Computed values

Within r2SCAN+rVV10, the (011̄) C₁₈H₃₆La₂O₁₈S₆ surface (P1̄) (terminated by H (out of CH₂), with H (out of H₂S), half a plane of H, HS (out of H₂S), O, CH (out of CH₂) and CO beneath, from the bulk band edges) is found to have an ionization potential of 5.46 eV.
A substitutional Li impurity at the Sr site (Li(Sr)) in Sr₂ZrO₄ (Pbam) (growth conditions giving the lowest defect formation energy) was studied in r2SCAN with HSE06 band edges, where its formation energy with Fermi level in mid gap equals 0.33 eV.
The (001) surface of Sr2MgReO6 (I4/m) (ending in half a plane of Sr2O2 over MgReO4) was studied in DFT (r2SCAN), where its tensile surface stress averaged over directions equals 0.5 N/m.
the (101̄4) Ni₃Cu surface (R3̄m) (Ni₃Cu-terminated, with Ni₃Cu beneath) was studied in DFT (r2SCAN), where its work function equals 4.87 eV.
Within r2SCAN+rVV10, the (021) β-tellurium dioxide surface (O-terminated, with Te beneath, from the bulk band edges) is found to have an electron affinity of 2.82 eV.
the (101) CaAuZnSi₂ surface (I4̄m2) (Zn-terminated, with Si beneath) was studied in DFT (r2SCAN), where its work function equals 4.51 eV.
the (100) Sr₂Au₃InGe₄ surface (P4̄m2) (SrAuInGe₂-terminated, with SrAu₂Ge₂ beneath and, on the other side, SrAu₂Ge₂-terminated, with SrAuInGe₂ beneath) was studied in DFT (r2SCAN), where its mean surface energy equals 0.74 J/m² and its mean tensile surface stress averaged over directions equals 1.9 N/m.
Within r2SCAN+rVV10, Ba₃SiF (C2/m) is found to have a nearest neighbours (Ba–F) of 2.64 Å, a nearest neighbours (Si–Si) of 2.64 Å and a nearest neighbours (Ba–Si) of 3.31 Å.
Within r2SCAN with HSE06 band edges, a Ge vacancy (V(Ge)) in Bi₁₂GeO₂₀ (I23) (growth conditions giving the lowest defect formation energy) is found to have a formation energy with Fermi level at valence band top (charge +3) of -0.07 eV, a formation energy with Fermi level at valence band top (charge +1) of 2.22 eV, a formation energy with Fermi level at valence band top (charge 0) of 3.59 eV, a formation energy with Fermi level at valence band top (charge -1) of 4.95 eV, a formation energy with Fermi level at valence band top (charge -2) of 6.88 eV and a formation energy with Fermi level at valence band top (charge -4) of 8.99 eV.
Within hybrid DFT (HSE06), the (101) face of calcium tungstate (CaWO₄) (I4₁/a) (CaO-terminated, with O beneath, from the bulk band edges) is found to have an electron affinity of 1.48 eV.
The (001) surface of SmRhSi3 (I4mm) (ending in Rh over 2 Si) was studied in DFT (r2SCAN), where its work function equals 4.47 eV.
the (100) ZrMnP surface (Pnma) (Zr-terminated, with Mn beneath) was studied in DFT (r2SCAN), where its tensile surface stress averaged over directions equals 0.6 N/m.
Within r2SCAN with HSE06 band edges, a substitutional Ca impurity at the K site (Ca(K)) in potassium metaphosphate (KPO₃) (P2₁/c) (4e site at (0.23, 0.08, 0.88), most favorable growth conditions for the defect) is found to have a formation energy with Fermi level in mid gap of 0.24 eV.
Within DFT (r2SCAN), the (511̄) Fe₁₀Si surface (C2/m) (Fe₁₀Si-terminated, with Fe₁₀Si beneath) is found to have a work function of 4.80 eV.
Within r2SCAN with HSE06 band edges, an erbium antisite on the germanium site in erbium pyrogermanate (Er2Ge2O7) (growth conditions most conducive to defect formation) (remark: further charges may be stable) is found to have a formation energy with Fermi level in mid gap of 1.88 eV.
Within DFT (r2SCAN), Sb at infinite dilution in alpha-tungsten disilicide (remark: it replaces Si) is found to have a heat of solution at saturation of 2.30 eV and a change of volume of 9.4 Å³ per solute atom.